Calculated properties

BaHgGe2Se6 (space group P1) by HSE06 → computed minimum direct energy gap 2.42 eV
BaGa₂O₄ (barium gallate) (space group Cm) by HSE06 → mean atomic volume 16.9 Å3/atom
CsNa2Ag3Sb2 (space group R-3m), temperature: 300 by Boltzmann equation in r2SCAN+rVV10 → r2SCAN BTE lattice thermal conductivity at 300 K, averaged over x, y and z 0.71 W m⁻¹ K⁻¹
intermetallic Mg₆Hg₃Ga₂ (space group Ibam) by r2SCAN, from the optical spectrum → plasma frequency of the conduction electrons 4.72 eV